DFT results

Reacted HBr (split into Br (on Ru) and H (on Ru)) on (2×2)-O_hcp/Ru(0001) at θ_O = 0.25 (surface coverage 0.99 nm⁻²) was studied in r2SCAN on r2SCAN+rVV10 geometries (remark: other products may be lower), where its work function with the adsorbate present equals 5.07 eV.

Within r2SCAN, silver interstitial in amorphous SiO2 (charge state q = -1, electron chemical potential at midgap, average over the cells' most stable sites) (remark: not checked against measurements; a learned potential made the glass) is found to have a dissolution energy relative to bulk Ag of 4.43 eV and a formation energy with μ_Ag set to the energy of an isolated Ag atom of 1.56 eV.

Fluorine at a substitutional site in diamond cubic silicon (Fd-3m) (uncharged, 1 unpaired e⁻, fluorine relaxed to a quasi-interstitial position beside the vacated site, 1E20 defects/cc) was studied in r2SCAN + T-matrix and Boltzmann transport (remark: this method missed its lab check; leaves out scattering by the defect's spin or reorientation; rough, as its spin state depends on the k-points; rough, as an atom is too loosely held to be harmonic), where its relative decrease in lattice thermal conductivity κL at 300 K equals 71 % and its 1/κ_defective − 1/κ_pristine at 300 K equals 15 m K/kW.

A Ga atom (bonded to 5 O; to 4 O without the defect; 2.25 Å from the defect) at interstitial H (charge -1; as a hydroxyl; nearest metals Ga at 2.2 Å, Zn at 2.4 Å, Ga at 2.4 Å, In at 2.9 Å and Ga at 3.0 Å) in InGaZnO4 in the amorphous phase was studied in HSE06 on r2SCAN geometries (remark: such values missed their lab check; a learned potential made the glass; metals trap two of the electrons, and in HSE06 such forms are almost never as stable as charge +1; includes a lasting rearrangement of the glass), where its C_Q (e²qQ/h) of ⁷¹Ga equals 17.6 MHz.

gaseous SiH3(OAc) (name: (acetato)silane) was studied in ωB97M-V without VV10//ωB97X-D3(BJ) (remark: not checked against measurements), where its mean static electronic polarisability equals 8.59 Å3.

(Mg, La) co-substituted perovskite SrTiO3 (1 Mg on Ti sites and 2 La on Sr sites per 8 formula units) (most stable configuration found, fully relaxed, P1 symmetry, pseudocubic a ≤ b ≤ c, clamped single-domain values at 0 K) was studied in LDA (remark: the same calculation in r2SCAN+rVV10 missed its lab check; functionals disagree on how polar it is; the cell is polar, so this may be a frozen ferroelectric's response; omits the quantum motion that keeps real SrTiO3 non-polar), where its large-signal permittivity along a over ±1 MV/cm equals 136, its a-axis polarisation induced by a field of 1 MV/cm in the less polarisable sense equals 10.92 μC/cm², its stored energy density at 1 MV/cm along a (stiffer field polarity) equals 4.49 J/cm³, its P_ind at 1 MV/cm along the more polarizable of +a and −a equals 13.05 μC/cm² and its volumetric energy density on charging to 1 MV cm⁻¹ in the dielectrically softer sense along a equals 5.41 J/cm³.

Within LAK + Landauer transport, C at the Σ11 (113)[1-10] symmetric tilt grain boundary in bcc Mo (interstitial, 1.01 solute atoms per nm²) (remark: the same calculation in r2SCAN missed its lab check on pure metals' clean boundaries; may not be converged) is found to have a solute-induced increase in specific grain boundary resistance of -0.034 fΩ m², a RA of 0.876 fΩ m², a 1 − T̄ (T̄ = mean electron transmission probability) of 50.7 % and a Landauer conductance divided by cross-sectional area of 0.5790 ×10¹⁵ S/m².

GaAs (F-43m) with C on 3.12% of the As sites (6.9×10²⁰ cm⁻³) (periodic array of neutral dopants, at the undoped r2SCAN lattice, no spin-orbit coupling) was studied in HSE06 on r2SCAN geometries (remark: not checked against measurements), where its rms hole–impurity matrix element times supercell volume at momentum transfer 0.55 Å⁻¹, 0.27 eV from the band edge equals 51 eV Å³.

Within ωB97M-V//r2SCAN+rVV10, the reaction Al(OCH3)3* → Al vacancy + Al(OCH3)3(g) at a top Al atom (originally bonded to 3 F and 3 O) on fluorine-passivated α-Al2O3(0001) with 10.2 fluorine atoms per nm² (reconstructed surface, 1.37 nm² cell) (remark: not checked against measurements; the starting site has a lower form; the surface has many rebuilt forms, and lower ones may exist) is found to have a desorption energy (E_des) of the etch product of 6.89 eV.

the aqueous equilibrium [Sc(H2O)7]³⁺ + Cl⁻ ⇌ [ScCl(H2O)7]²⁺ was studied in ωB97M-V/C-PCM//B3LYP-D4 with no outer waters (remark: the same calculation in ωB97M-V/SMD missed its lab check), where its log10 of the complex formation constant at 25 °C equals 10.4.

gaseous MnI2 (name: manganese diiodide) was studied in ωB97M-V without VV10//ωB97X-D3(BJ), where its molecular dipole moment equals 0.00 D.

Within a collision-limit estimate on CCSD(T)//PBE0-D3(BJ), the gas-phase reaction SH → S + H (remark: not checked against measurements) is found to have a common logarithm of an upper bound on the high-pressure-limit rate constant in s⁻¹ at 200 °C of -23.3, a common logarithm of an upper bound on the high-pressure-limit rate constant in s⁻¹ at 300 °C of -16.6 and a common logarithm of an upper bound on the high-pressure-limit rate constant in s⁻¹ at 400 °C of -11.8.

A Zn atom (bonded to 4 O; 2.30 Å from the defect) at interstitial H (charge +1; as a hydroxyl; nearest metals Zn at 2.3 Å, In at 2.5 Å, Zn at 2.6 Å, In at 2.7 Å and Zn at 3.2 Å) in amorphous oxide with a metal composition of In:Ga:Zn = 1:1:2 was studied in LAK on r2SCAN geometries (remark: such values missed their lab check; a learned potential made the glass), where its ⁶⁷Zn quadrupolar coupling constant C_Q equals -9.3 MHz.

*CH3CH(CH3)N → *CH3C(CH3)N + *H on the Ni/Si-terminated NiSi(111) facet was studied in optB88-vdW//rev-vdW-DF2 (remark: the same calculation in rev-vdW-DF2 missed its lab check), where its forward barrier Ea,fwd, referenced to the adsorbed reactant equals 0.55 eV.

Within HSE06, an oxygen monovacancy adjacent to indium replacing hafnium in monoclinic hafnium oxide (P2_1/c) (charge 0, spin 1/2, on the O site with 3 Hf at a mean 2.08 Å, about C1 symmetry, nucleus: Hf with 6 O at 2.03 to 2.16 Å, 3.86 Å from the atom with the most spin) (remark: this charge is never the stable one) is found to have an integrated spin magnetization in the atom's Voronoi volume of 0.120 electrons, a s contribution to the site's PAW-sphere spin magnetisation of 0.002 electrons, an integrated p spin density inside the atomic PAW sphere of 0.004 electrons and a d-projected spin magnetization within the atom's PAW sphere of 0.036 electrons.

R3m InGaZnO4 with Hf substituted for 6.25% of the In atoms (7.7×10²⁰ cm⁻³) (crystal with Ga and Zn in separate layers, periodic array of neutral dopants, at the undoped r2SCAN lattice, site symmetry 3m, no spin-orbit coupling) was studied in TASK on r2SCAN geometries (remark: the same calculation in HSE06 missed its lab check; another form is close in energy, and other methods may prefer it), where its calculated change in the gap between the host-like VBM and CBM on doping equals -0.005 eV.

Within PBEsol on r2SCAN+rVV10 geometries, perovskite-type KTaO3 ((001) film, -1% epitaxial strain, P4mm structure, pseudocubic cell with a ≤ b) (remark: this method missed its lab check) is found to have an electronic dielectric constant along a of 5.40, a high-frequency dielectric constant along b of 5.40 and a c-axis electronic dielectric constant of 5.33.

Within HISS, a native germanium interstitial in zinc-blende Si0.5Ge0.5 (alloy with ordered site occupancy, spin-only moment 0 μ_B at charge state +2, 1 μ_B at charge state +1) (remark: one charge is never the lowest (negative U); such values missed their lab check) is found to have an emission linewidth at 0 K for electron capture by the +2 charge state of 0.09 eV and a spectral width of the emission at T = 0 K (h⁺ capture, initial q = +1) of 0.11 eV.

(cyclopentadienyl)indium adsorbed on amorphous SiO2 with 4.1 OH per 100 Å² of surface (1.45 nm² of surface per supercell) was studied in transition-state theory on HSE06-D3(BJ)//r2SCAN+rVV10 (remark: not checked against measurements; one patch of a glass that a learned potential made; the reference surface relaxed to a lower form; the slab has a lower form), where its Arrhenius activation energy for molecular desorption (250 °C) equals 0.82 eV, its log10 of the molecular desorption rate constant in s⁻¹ at 150 °C equals 6.1, its log10 of the molecular desorption rate constant in s⁻¹ at 250 °C equals 8.0, its log10 of the molecular desorption rate constant in s⁻¹ at 350 °C equals 9.3 and its log10 of the molecular desorption rate constant in s⁻¹ at 450 °C equals 10.1.

Within r2SCAN+rVV10, the reaction HfCl4 → HfCl3* + Cl* (dissociative adsorption) on clean w-ZnO(10-10) (slab model with a 1.34 nm² lateral cell) (remark: this method missed its lab check on barriers) is found to have an activation barrier from the adsorbed state of 0.39 eV, an ETS − E(separated reactants) of -3.66 eV and a ΔE‡_rev of 0.16 eV.

Within RPBE//rev-vdW-DF2, the reaction Rh(cod)Cp(g) + 26 HCOOH(g) → Rh(s) + 39 CO(g) + 43/2 H2(g) + 13 H2O(g) (cod: 1,5-cyclooctadiene) (remark: this method missed its lab check, putting depositions too far uphill) is found to have an electronic energy change of the reaction, ΔE of 34.64 eV, a ΔG_rxn (200 °C, each gas at 1 bar) of -3.66 eV, a ΔG_rxn (300 °C, each gas at 1 bar) of -10.26 eV and a ΔG_rxn (400 °C, each gas at 1 bar) of -16.89 eV.

Within HSE06 on r2SCAN+rVV10 geometries, layered hexagonal AlN (layers constrained to be planar) with 8.33% of the cations replaced by B atoms that fill adjacent basal planes one after another (Al44B4N48 supercell, zero stress) (remark: not checked against measurements) is found to have a ΔE_VBM with respect to the wurtzite phase (aligned at anion sites) of 0.53 eV and a ΔEc relative to wurtzite (anion-aligned) of -0.24 eV.

Within r2SCAN, Nb at the Mo/TaN coincidence phase boundary, (110) plane of Mo against the Ta-terminated (0001) plane of WC-type TaN (Γ = 1/1.05 atoms/nm², 15:14 interface supercell, twisted by 0.4°, TaN lattice strained 1.4% and -0.7%) (remark: this method missed its lab check; an idealized interface, with no sites tried inside the TaN; the host has moments that may be an artifact) is found to have a free-surface minus interface segregation energy per solute atom (Rice-Wang, negative = embrittling), with the solute on the TaN fracture surface of 0.82 eV and a change in ideal work of separation per unit area on solute segregation, solute remaining on the TaN surface of 0.12 J m⁻².

The reaction HfI* + 3 F* → Hf vacancy + HfF3I(g) at a top Hf atom (originally bonded to 6 F) on glassy HfF4 (periodic surface cell, 1.39 nm² in area) was studied in HSE06-D3(BJ)//r2SCAN+rVV10 (remark: not checked against measurements; one site of one small amorphous model), where its desorption energy (E_des) of the etch product equals 2.80 eV.

zinc-doped wurtzite BeO (41.7% of cation sites) (fully relaxed, single Be28Zn20O48 SQS) was studied in r2SCAN (remark: not checked against measurements), where its kt2 (electromechanical coupling) equals 2.3 %.

Within ωB97M-V//ωB97X-D3(BJ), the gas-phase dissociation tBuF → tBu + F (parent molecule: tert-butyl fluoride) (remark: not checked against measurements) is found to have a BDE at 0 K of 4.98 eV.

A surface W atom (bonded to 10 W, and to W of the adsorbate; level with the adsorbate-free surface's top heavy atom) beside reacted WCl5 (split into Cl3W (on W) and 2 × Cl (on W)) on adsorbate-free W(110) (surface coverage 0.88 nm⁻²) was studied in r2SCAN ΔSCF on r2SCAN+rVV10 geometries (remark: its lab check passed, but had no case like this; other products may be lower), where its W 4f7/2 core-level binding energy (CLBE, Fermi-level reference, aligned to one measured peak) equals 30.98 eV, its W 4f7/2 core-level shift with respect to the substrate line equals -0.41 eV, its W 4f7/2 CLS in the initial-state approximation, relative to the substrate peak equals -0.37 eV and its final-state contribution to the W 4f7/2 core-level shift relative to the substrate peak equals -0.04 eV.

hexagonal rhenium diboride (P6_3/mmc) (J ∥ [-12-10] on (10-11), single crystal, Fuchs-Sondheimer-type diffuse surfaces with p = 0) was studied in r2SCAN + a Boltzmann size-effect model (remark: not checked against measurements; its bulk resistivity comes from a calculation that missed its lab check), where its electrical resistivity at T = 295 K for a square cross-section interconnect line with 5 nm width equals 44.5 micro-ohm cm, its electrical resistivity at T = 295 K for a square cross-section interconnect line with 10 nm width equals 28.5 micro-ohm cm and its electrical resistivity at T = 295 K for a square cross-section interconnect line with 20 nm width equals 20.4 micro-ohm cm.

Within r2SCAN+rVV10//rev-vdW-DF2, the formation of 2 O* from surface-bound O2 on the (111) facet of Ir with an adlayer of 1.9 acetylacetonate ligands per nm² (1.61 nm² cell, acac: acetylacetonate) (remark: not checked against measurements; an adsorbed state may be short-lived) is found to have an energy of reaction with all species adsorbed separately of -2.22 eV.

interstitial H near the interfaces of SiO2 on 4H-SiC(0001) and (000-1) (0.3 Å into the amorphous SiO2 from interface 2, the C face, (000-1), of 4H-SiC against SiO2, bonded to 1 C + 1 Si at charge +1, bonded to 1 Si at charge -1) was studied in HISS (remark: one site in one model; not converged with the cell's size; its depth differs with its charge; the same calculation in HSE06 missed its lab check), where its (0/-1) charge transition level above the VBM of 4H-SiC equals 2.40 eV.

Within r2SCAN on r2SCAN+rVV10 geometries, the 2H polytype of WS2 (P63/mmc) with niobium replacing 12.5% of the tungsten (2.3×10²¹ dopant atoms per cm³) (bulk layered host at its undoped r2SCAN+rVV10 lattice constants, regularly spaced neutral dopants, without spin-orbit effects) (remark: the same calculation in HSE06 missed its lab check) is found to have a calculated Δ(EC − EV) of the pristine host with the same density p of jellium-compensated holes of 0.021 eV, an optical mass of the pristine host at the same hole density with compensating jellium of 0.862 mₑ and an unscreened plasma frequency ħω_p (undoped host, same hole density, compensating jellium) of 1.92 eV.

Within ωB97M-V//ωB97X-D3(BJ), the gas-phase dissociative electron attachment e⁻ + n-C6H14 → CH3CHCH2CH2CH2CH3⁻ + H (parent molecule: hexane) (remark: not checked against measurements) is found to have a thermodynamic energy threshold E_thr at 0 K of 4.28 eV.